Computed values

SevenNet-l3i5 (machine-learned potential) run on AuHgGe8 (C222, #21) (remark: without LO-TO splitting) finished: highest optical phonon frequency at Γ = 181 cm^-1
MACE-MPA-0 (machine-learned potential) run on Co2NiCu (I4/mmm, #139) (remark: without LO-TO splitting) finished: highest optical phonon frequency at Γ = 243 cm^-1
EAM (force field) run on antifluorite Mg2Pb, +2% axial strain in the [110] direction (remark: without LO-TO splitting) finished: highest optical phonon frequency at Γ = 164 cm^-1
MACE-MPA-0 (machine-learned potential) run on KLaCrO4 (I4mm) (remark: without LO-TO splitting) finished: highest optical phonon frequency at Γ = 520 cm^-1
CHGNet 0.3.0 (machine-learned potential) run on CuFeV4O12 (P-1, #2) (remark: without LO-TO splitting) finished: highest optical phonon frequency at Γ = 881 cm^-1
PET-OMat-S (machine-learned potential) run on NbSSe, two-dimensional crystal, ε_biax = +2% in plane (remark: without LO-TO splitting) finished: highest optical phonon frequency at Γ = 333 cm^-1
PBEsol run on Ba2MnVO6 (P4/mmm, #123) (remark: without LO-TO splitting) finished: highest optical phonon frequency at Γ = 513 cm^-1
vdW-DF2 run on BaAlGa (P-6m2, #187) (remark: without LO-TO splitting) finished: highest optical phonon frequency at Γ = 238 cm^-1